Compound  Space group  System  observed  Theory  Calculated E_g [eV]
cubic Ba3SrO4  Pm-3m  sheared by +1.5% between the [110] and [001] axes  -  PBEsol  1.94
monoclinic BaAuBSe3  C2/m  at 6 gigapascals  -  HSE06  1.11
rhombohedral Ga2PSb  R3m  under biaxial strain of +1.2% in the (0001) plane  -  PBEsol  0.00
BaGeO3  P212121  -  -  DD-RSH-CAM  7.55
tetragonal Zr2InAl  P4/mmm  under biaxial strain of +1% in the (100) plane  -  HISS  0.00
monoclinic WTlOBr4  C2/m  under biaxial strain of +0.8% in the (100) plane  -  rVV10  0.00
tetragonal NbVRu  I4mm  -  -  r²SCAN  0.00
rhombohedral ScGaN2  R-3m  -1% [0001] uniaxial strain  -  HSE06  2.61
rhombohedral SrNiCu2  R-3m  -  -  HSE06  0.00
orthorhombic LaZnGa  Imm2  -  -  HSE06  0.00
tetragonal V2Fe3Al  P4/mmm  -  -  AM05  0.00
monoclinic In2Ga2AsP2Sb  P2  under biaxial strain of +1% in the (100) plane  -  HSE06  0.52
GeInSbSe  P3m1  on the lattice of GeGaSbSe  -  BEEF-vdW  0.41
monoclinic CuAgB2S2Se2  C2  under biaxial strain of +0.8% in the (010) plane  -  HLE17  2.64
cubic Ti4BN3  Pm-3m  cell parameters taken from Zr4BN3  -  HSE06  0.00
rhombohedral niobium(II) oxide  R-3m  -  NbO (NaCl type, Pm-3m): band gap 0 eV (a metal, no gap)  HSE06  0.00